Q: What does r²SCAN give for Li3U4O12 (space group No. 149) (remark: the magnetic order is undecided)?
A: The total magnetic moment per atom is 0.05 μB per atom.

Q: What does r²SCAN give for Ca4Pd3Pt3Be2 (space group No. 166)?
A: The total magnetic moment per atom is 0.00 μB per atom.

Q: What does r²SCAN give for CsTeClF6 (space group No. 160)?
A: The total magnetic moment per atom is 0.00 μB per atom.

Task: estimate the GGA-PBE result for Eu2CoAl6 (space group Fm-3m).
Answer: total magnetic moment per atom 0.00 μB per atom

Q: What does r2SCAN+rVV10 give for BaHgGeSe4 (space group Ama2)?
A: The total magnetic moment per atom is 0.00 μB per atom.

Task: estimate the r²SCAN result for Pd2MnPb (space group No. 225).
Answer: total magnetic moment per atom 1.12 μB per atom

Q: What does r²SCAN give for CsTlBaTe3 (space group No. 63)?
A: The total magnetic moment per atom is 0.00 μB per atom.

Q: What does r²SCAN give for TcNi6Ga (space group No. 123)?
A: The total magnetic moment per atom is 0.26 μB per atom.

Q: What does r²SCAN give for K4Te2(CO3) (space group P-3m1)?
A: The total magnetic moment per atom is 0.00 μB per atom.

Task: estimate the r²SCAN result for huntite-type yttrium gallium borate.
Answer: total magnetic moment per atom 0.00 μB per atom

Task: estimate the r2SCAN+U result for Sr4Mn2O7 (space group No. 12).
Answer: total magnetic moment per atom 0.00 μB per atom

Task: estimate the r2SCAN+D4 result for zinc-blende silver monoiodide.
Answer: total magnetic moment per atom 0.00 μB per atom

Task: estimate the GGA-PBE result for U2IrGa3 (space group No. 51).
Answer: total magnetic moment per atom 0.68 μB per atom

Task: estimate the r²SCAN result for Co3H (space group No. 164).
Answer: total magnetic moment per atom 0.00 μB per atom

Task: estimate the r²SCAN result for MgThF6 (space group R-3).
Answer: total magnetic moment per atom 0.00 μB per atom

Task: estimate the r2SCAN+rVV10 result for rhombohedral caesium lead fluoride.
Answer: total magnetic moment per atom 0.00 μB per atom